Simulation summary

P substituting for As (site 1 of 2) in Cd2Sn2As3Sb (C2) (1 in 12) was studied in PET-MAD-S 1.6 (machine-learned potential), where its substitution energy equals 0.05 eV.
Within HSE06, rhombohedral LaRu2NiGa4(10-10) surface (#166) (film 6.0 angstroms in thickness) is found to have a density of states within about 0.2 eV of the Fermi level of 0.390 states/eV per atom.
Within PBEsol, the (10-10) surface of SnTe2 (P-3m1) (11.1 Å film) is found to have a density of states within about 0.2 eV of the Fermi level of 0.804 states/eV per atom.
A film, in (001) orientation, of Mg2YNi (~12 Å thick, indexed on the ordered crystal's axes, outermost Mg replaced by In) was studied in v2-sregTM, where its work function equals 4.03 eV.